DFT results

formula	space group	theory	result
MnFe2	Cmcm	DFT-r2SCAN	interband ε2 (0.5 eV) 39; interband ε2 (0.75 eV) 22; interband ε2 (1 eV) 15; interband ε2 (1.25 eV) 17; interband ε2 (1.5 eV) 17; interband ε2 (2 eV) 17
TiSnSe2	P-6m2	DFT-HSE06	calculated band gap 0.00 eV
CaPbVCl6	P-31c	r²SCAN+U+rVV10	mean electron mass 1.30 electron masses
Eu5Mn2O12	C2/m	DFT-r2SCAN	calculated whole band gap of the insulating spin 2.73 eV